Calculated properties

KTlCu4Nb2S8 (Pm), +2% equibiaxial strain in (100), other strain components zero; r²SCAN; mean electronic relative permittivity: 5.395; long-wavelength refractive index (mean over directions): 2.323
Cs2Na2Mg4SbAs3 (I4mm), ε_biax = -1.2% in the (001) plane; PBEsol (remark: doubtful); mean electronic relative permittivity: 7.543; long-wavelength refractive index (mean over directions): 2.746
BaSrV2O7 (C2); r²SCAN+D3(BJ); mean electronic relative permittivity: 3.309; long-wavelength refractive index (mean over directions): 1.819
CsZn2BO3Cl2 (R32); r²SCAN; mean electronic relative permittivity: 2.421; long-wavelength refractive index (mean over directions): 1.556; birefringence (extraordinary less ordinary index): 0.002
CsRbSb2STe3 (P1); PBEsol; mean electronic relative permittivity: 7.992; long-wavelength refractive index (mean over directions): 2.827
Au3NbSeTe3 (R3m); PBEsol+U (remark: doubtful); mean electronic relative permittivity: 10.24; long-wavelength refractive index (mean over directions): 3.200
Cd2Sc3InO8 (R-3m); PBEsol; mean electronic relative permittivity: 4.653; long-wavelength refractive index (mean over directions): 2.157; birefringence (extraordinary less ordinary index): 0.011
SrGeSO6 (P312); LDA; mean electronic relative permittivity: 3.371; long-wavelength refractive index (mean over directions): 1.836; birefringence (extraordinary less ordinary index): -0.119
In2AlGaSe4 (P1), ε_biax = +1.6% in the (001) plane; r²SCAN; mean electronic relative permittivity: 8.156; long-wavelength refractive index (mean over directions): 2.856
Y2AlN3 (Immm), ε_biax = +0.8% in the (010) plane; PBEsol (remark: doubtful); mean electronic relative permittivity: 9.260; long-wavelength refractive index (mean over directions): 3.043
Cs2KRbCa4Sb4 (I4mm); PBEsol; mean electronic relative permittivity: 6.367; long-wavelength refractive index (mean over directions): 2.523
HfTi2SiC4 (P3m1), ε_biax = +0.8% in the (0001) plane; r²SCAN+D3(BJ)-ATM (remark: doubtful); mean electronic relative permittivity: 14.22; long-wavelength refractive index (mean over directions): 3.771
K2Ba2GaBO6 (Cm); PBEsol; mean electronic relative permittivity: 3.353; long-wavelength refractive index (mean over directions): 1.831
SrCaYAgSe4 (P2/m), ε_biax = +0.8% in the (001) plane; r²SCAN; mean electronic relative permittivity: 6.071; long-wavelength refractive index (mean over directions): 2.464
Al2Se5 (I4/m); r²SCAN; mean electronic relative permittivity: 8.181; long-wavelength refractive index (mean over directions): 2.860
CaTlInBr3Cl (Cm); PBEsol; mean electronic relative permittivity: 4.197; long-wavelength refractive index (mean over directions): 2.049
MgGeO3 (Pmma); HLE16; mean electronic relative permittivity: 2.878; long-wavelength refractive index (mean over directions): 1.696; vs experiment: MgGeO3 (phase not stated): refractive index = 1.741 (at 589 nm, least principal value)
Ba2AlAsO6 (Fm-3m); PBEsol (remark: doubtful); mean electronic relative permittivity: 5.255; long-wavelength refractive index (mean over directions): 2.292
SrCa4O5 (C2/m), ε_biax = +0.8% in the (001) plane; r²SCAN+D4; mean electronic relative permittivity: 3.523; long-wavelength refractive index (mean over directions): 1.877
KNa2SbS2Se2 (Fmm2); r²SCAN; mean electronic relative permittivity: 4.302; long-wavelength refractive index (mean over directions): 2.074
RhClBr2 (C2/m); r²SCAN+D3(BJ)-ATM; mean electronic relative permittivity: 5.598; long-wavelength refractive index (mean over directions): 2.366
CsBeBr3 (Cmc2_1); PBEsol; mean electronic relative permittivity: 3.016; long-wavelength refractive index (mean over directions): 1.737
CdSe (R3m), constrained to the CdS lattice; r²SCAN+D4; mean electronic relative permittivity: 6.316; long-wavelength refractive index (mean over directions): 2.513; vs experiment: unstrained CdSe (P63mc): electronic permittivity = 6, refractive index = 2.45
Y3LuO8 (Cm); r²SCAN; mean electronic relative permittivity: 3.898; long-wavelength refractive index (mean over directions): 1.974
Ca4SOF4 (C2/m); r²SCAN+D3(BJ)-ATM; mean electronic relative permittivity: 2.966; long-wavelength refractive index (mean over directions): 1.722
AgGaGeSe4 (I-4); PBEsol (remark: doubtful); mean electronic relative permittivity: 9.717; mean lattice thermal conductivity at 300 K: 2.734 W/(m K); lattice thermal conductivity across the c axis at 300 K: 2.585 W/(m K); lattice thermal conductivity along the c axis at 300 K: 3.034 W/(m K); mean lattice thermal conductivity at 300 K with a single isotope of each element: 2.761 W/(m K); long-wavelength refractive index (mean over directions): 3.117
HfTi3Rh4As4 (P-43m); PBEsol (remark: doubtful); mean electronic relative permittivity: 18.25; long-wavelength refractive index (mean over directions): 4.272
CsNaAg2Te2 (P-3m1); PBEsol (remark: doubtful); mean electronic relative permittivity: 9.635; long-wavelength refractive index (mean over directions): 3.104
RbAuS2O8 (P-1); r²SCAN+D4; mean electronic relative permittivity: 3.110; long-wavelength refractive index (mean over directions): 1.764
Rb2OsO2F4 (C2/m); LDA (remark: doubtful); mean electronic relative permittivity: 2.707; long-wavelength refractive index (mean over directions): 1.645
Pb3CdSeTe3 (Amm2); HLE16; mean electronic relative permittivity: 11.34; long-wavelength refractive index (mean over directions): 3.367
Rb2InBiI6 (R-3), on the lattice of Cs2InBiI6; PBEsol (remark: doubtful); mean electronic relative permittivity: 6.853; long-wavelength refractive index (mean over directions): 2.618